DFT results

Calculations on the NiCoCaSi2(100) surface (space group I-4m2, #119) (7.7 Å thick layer) with PBEsol yield a DOS within ~0.2 eV of EF of 0.763 states/eV per atom.
Calculations on the (010) facet of indium monobismuthide (InBi) (space group Pmmn, #59) (11.3 Å thick layer) with LDA (remark: doubtful) yield a DOS within ~0.2 eV of EF of 0.564 states/eV per atom.
Calculations on IrSr4S6 (space group R-3c, #167) with PBEsol yield a calculated bandgap energy of 0.00 eV.
With PET-OMAD-S (machine-learned potential), we obtain for the (100) surface of W5Mo (space group C2/m) (4.7 Å film) a surface energy σ of 4.24 J/m².
With MS1, we obtain for the (100) facet of thallium gallium selenide (TlGaSe2) (space group I4/mcm, #140) (11.9 Å thick layer) an electron affinity (EA) of 5.02 eV.
With HSE06, we obtain for Ta substituting for Y (next to 3 As, 2 Bi and 1 Se) in Y4BiAs2Se (space group P2/m) (1 in 16) a DOS within ~0.4 eV of EF of 0.237 states/eV per atom.
Calculations on Sn2Pd5 (space group Ibam, #72) with PBEsol yield a volume of 16.4 A^3/atom.
With r2SCAN, we obtain for the (10-11) surface of Ba2SeH2 (space group P-3m1) (6.9 Å film) an ionisation energy of 3.72 eV.
With PBEsol, we obtain for the Ni3BaP2(100) surface (space group C2/m, #12) (6.6 Å thick layer) a surface energy σ of 0.99 J/m².
Calculations on a neutral cadmium vacancy (site 1 of 2) in Cd2MgS3 (space group P3m1, #156) (24-atom supercell, elemental reference states) with WC (remark: doubtful: it includes the strain energy of another functional's geometry) yield a formation enthalpy of 4.30 eV.
Calculations on Zn4Mg2SSe5 (space group P3m1, #156) with LDA yield a calculated largest Eg near the Fermi energy of 1.377 eV and a calculated occupied-unoccupied gap of 1.377 eV.
With rSCAN, we obtain for Au2Cu2ZrLi (space group Imm2, #44) (remark: doubtful: it includes the strain energy of another functional's geometry) an E_f of -0.24 eV/atom.
Calculations on a manganese-for-iron substitution in FeRuSrO6 (space group P312, #149) (1/6 substitution) with r2SCAN+rVV10 yield a total magnetization of the cell of 35 μ_B and a highest spin moment of any atom of 2.612 μ_B.
Calculations on the Hf2N2O(010) surface (space group P2_1/m, #11) (6.8 Å thick layer) with r2SCAN yield a surface energy σ of 1.69 J/m².
With PET-MAD-S 1.6 (machine-learned potential), we obtain for In8AlGaP6Sb4 (space group C2) a longitudinal sound speed in the polycrystalline material of 4.307 km/s, a polycrystalline shear wave velocity of 2.333 km/s and an elastic Debye temperature θD of 255.3 K.
With optB86b-vdW, we obtain for the PtLaMg2(010) surface (space group Cmcm, #63) (15.5 Å thick layer) a DOS within ~0.2 eV of EF of 0.647 states/eV per atom.